First-principles data

According to PBEsol ΔSCF on r²SCAN geometries, the Sc_Hf–Sc_Hf center in monoclinic HfO2 (charge 0, atom: O with 1 O at 1.49 Å, 1 Sc at 2.10 Å and 1 Hf at 2.23 Å, 2.1 Å from the defect) (remark: such values missed their lab check; less sure, as charge may have moved towards the hole) has an O 1s core-level shift relative to the same site in the perfect crystal of 2.27 eV and a ΔEB(O 1s) relative to the perfect-crystal O site average of 2.04 eV.

At the PBEsol ΔSCF on r²SCAN+rVV10 geometries level, an O atom (bonded to C, and to Zn of the surface; O-C 1.30 Å, O-surface Zn 2.07 Å) of intact adsorbed Mo(CO)6 on hydroxylated wurtzite ZnO(0001), with 5.6 bridging OH per nm² (coverage 0.92 per nm²) (remark: not checked against measurements; the slab has an unscreened polarization field; a bond of the surface opens) shows a shift in O 1s binding energy from O bonded to C in gaseous hexacarbonylmolybdenum of -5.66 eV.